{"formula": "m-zirconia", "case": "Nb–Hf complex (Nb_{Zr}–Hf_{Zr}), charge -1, spin 1, about C1 symmetry, nucleus: Zr with 7 O at 2.07 to 2.26 Å, 3.43 Å from the atom with the most spin", "xc": "PBEsol on HSE06 geometries", "remark": "hardly checked against measurements for such a metal; the isotropic part is numerically unsure by about 3 MHz; the isotropic part lacks core polarization", "⁹¹Zr Fermi contact term A_iso [MHz]": -4.11}
{"formula": "wurtzite AlN", "sg": "P63mc", "case": "Mg on Al's site next to Zr on Al's site, charge -1, spin 1/2, about Cs symmetry, nucleus: Zr with 5 N at 1.99 to 2.73 Å, part of the defect and with the most spin", "xc": "DD-PBE0 on HSE06 geometries", "remark": "hardly checked against measurements for such a metal; much of the isotropic part may be the PAW potential's error; the isotropic part is numerically unsure by about 3 MHz; the orbital term is left out, and may be large; the isotropic part lacks core polarization", "⁹¹Zr Fermi contact term A_iso [MHz]": 108}
{"formula": "HfZrO4", "sg": "Pc", "case": "C on O's site next to Ga on Hf's site, polar orthorhombic phase, Hf and Zr in alternate (001) planes, charge 0, spin 1/2, on the O site with 2 Hf and 1 Zr at a mean 2.11 Å, about C1 symmetry, nucleus: Zr with 7 O at 2.08 to 2.24 Å, 3.1 Å from the atom with the most spin", "xc": "r2SCAN on HSE06 geometries", "remark": "this charge is never the stable one; the isotropic part is numerically unsure by about 3 MHz; the isotropic part lacks core polarization; in a test radical the isotropic part was over 25% off the all-electron value", "⁹¹Zr Fermi contact term A_iso [MHz]": -13.2}
{"formula": "monoclinic hafnium oxide", "sg": "P2₁/c", "case": "Zr–Sr complex (Zr_{Hf}–Sr_{Hf}), charge -1, spin 1/2, about C1 symmetry, nucleus: Zr with 7 O at 1.94 to 2.29 Å, part of the defect, 3.84 Å from the atom with the most spin", "xc": "DD-PBE0 on HSE06 geometries", "remark": "the isotropic part is numerically unsure by about 3 MHz; the isotropic part lacks core polarization", "⁹¹Zr Fermi contact term A_iso [MHz]": 0.09}
{"formula": "cubic gallium phosphide", "case": "Zr at the Ga position, charge -1, spin 1, about Td symmetry, nucleus: Zr with 4 P at 2.51 to 2.52 Å, part of the defect and with the most spin", "xc": "HSE06", "remark": "hardly checked against measurements for such a metal; much of the isotropic part may be the PAW potential's error; the isotropic part is numerically unsure by about 3 MHz; the orbital term is left out, and may be large; the isotropic part lacks core polarization", "⁹¹Zr Fermi contact term A_iso [MHz]": 44.1}
{"formula": "ZrSiO4", "sg": "I41/amd", "case": "vacancy of O next to interstitial H, charge -2, spin 1/2, about C1 symmetry, nucleus: Zr with 1 H at 2.02 Å and 7 O at 2.11 to 2.33 Å, 3.15 Å from the atom with the most spin", "xc": "HSE06", "remark": "hardly checked against measurements for such a metal; much of the isotropic part may be the PAW potential's error; the isotropic part is numerically unsure by about 3 MHz; the orbital term is left out, and may be large; the isotropic part lacks core polarization", "⁹¹Zr Fermi contact term A_iso [MHz]": -12.9}
{"formula": "alpha-quartz SiO2", "sg": "P3221", "case": "Zr on Si's site next to Zr on Si's site, charge -1, spin 1/2, about C1 symmetry, nucleus: Zr with 4 O at 1.93 to 1.97 Å, part of the defect, 3.06 Å from the atom with the most spin", "xc": "DD-PBE0 on HSE06 geometries", "remark": "hardly checked against measurements for such a metal; a lower, rearranged state exists; much of the isotropic part may be the PAW potential's error; the isotropic part is numerically unsure by about 3 MHz; the orbital term is left out, and may be large; the isotropic part lacks core polarization", "⁹¹Zr Fermi contact term A_iso [MHz]": -79.7}
{"formula": "hexagonal lanthanum oxide", "sg": "P-3m1", "case": "Zr–Y complex (Zr_{La}–Y_{La}), charge 0, spin 1/2, about Cs symmetry, nucleus: Zr with 5 O at 2.06 to 2.13 Å, part of the defect and with the most spin", "xc": "r2SCAN on HSE06 geometries", "remark": "this charge is never the stable one; the isotropic part is numerically unsure by about 3 MHz; the isotropic part lacks core polarization; in a test radical the isotropic part was over 25% off the all-electron value", "⁹¹Zr Fermi contact term A_iso [MHz]": -2.62}